First-principles data

the study of adsorption in BEEF-vdW (on RPBE's structures) run on (10-14)-oriented ScTaN2 surface in R-3m, slab: large finished: Bayesian error estimate σ for the adsorption energy of oxygen (BEEF-vdW) = 0.39 eV
the study of adsorption in BEEF-vdW (on RPBE's structures) run on (10-12)-oriented C14 ScOs2 surface finished: Bayesian error estimate σ for the adsorption energy of oxygen (BEEF-vdW) = 0.25 eV, Bayesian error estimate σ for the adsorption energy of nitrogen (BEEF-vdW) = 0.17 eV, spread of the difference between the N* and O* binding energies across the BEEF-vdW ensemble = 0.34 eV
the study of adsorption in BEEF-vdW (on RPBE's structures) run on PtTe2 (platinum ditelluride) in P-3m1, (0001) surface finished: Bayesian error estimate σ for the adsorption energy of oxygen (BEEF-vdW) = 0.07 eV, standard deviation σ_BEEF of the binding energy of adsorbed OOH = 0.32 eV, BEEF-vdW error estimate for the adsorption energy of O relative to that of OOH = 0.26 eV
the study of adsorption in BEEF-vdW (on RPBE's structures) run on (0001)-oriented hcp cobalt surface in P6_3/mmc finished: Bayesian error estimate σ for the adsorption energy of oxygen (BEEF-vdW) = 0.20 eV
the study of adsorption in BEEF-vdW (on RPBE's structures) run on ScAl2B6 in P6/mmm, (0001) surface, slab: large finished: Bayesian error estimate σ for the adsorption energy of oxygen (BEEF-vdW) = 0.37 eV
the study of adsorption in BEEF-vdW (on RPBE's structures) run on TaBe3 in R-3m, (0001) surface finished: Bayesian error estimate σ for the adsorption energy of oxygen (BEEF-vdW) = 0.46 eV
the study of adsorption in BEEF-vdW (on RPBE's structures) run on DyFeSi in P4/nmm, (001) surface finished: Bayesian error estimate σ for the adsorption energy of oxygen (BEEF-vdW) = 0.30 eV, Bayesian error estimate σ for the adsorption energy of carbon (BEEF-vdW) = 0.30 eV, spread of the difference between the C* and O* binding energies across the BEEF-vdW ensemble = 0.35 eV
the study of adsorption in BEEF-vdW (on RPBE's structures) run on (111)-oriented Zr4Ni2N surface in Fd-3m finished: Bayesian error estimate σ for the adsorption energy of oxygen (BEEF-vdW) = 0.23 eV
the study of adsorption in BEEF-vdW (on RPBE's structures) run on (110)-oriented γ-Ag5Cd8 surface finished: Bayesian error estimate σ for the adsorption energy of oxygen (BEEF-vdW) = 0.36 eV, standard deviation σ_BEEF of the binding energy of adsorbed OOH = 0.35 eV, BEEF-vdW error estimate for the adsorption energy of O relative to that of OOH = 0.20 eV
the study of adsorption in BEEF-vdW (on RPBE's structures) run on (010)-oriented CrB-type YGe surface in Cmcm finished: Bayesian error estimate σ for the adsorption energy of oxygen (BEEF-vdW) = 0.39 eV
the study of adsorption in BEEF-vdW (on RPBE's structures) run on Heusler LuPd2In in Fm-3m, (110) surface finished: Bayesian error estimate σ for the adsorption energy of oxygen (BEEF-vdW) = 0.34 eV, standard deviation σ_BEEF of the binding energy of adsorbed OOH = 0.33 eV, BEEF-vdW error estimate for the adsorption energy of O relative to that of OOH = 0.15 eV
the study of adsorption in BEEF-vdW (on RPBE's structures) run on (001)-oriented ZrCd surface in P4/nmm finished: Bayesian error estimate σ for the adsorption energy of oxygen (BEEF-vdW) = 0.38 eV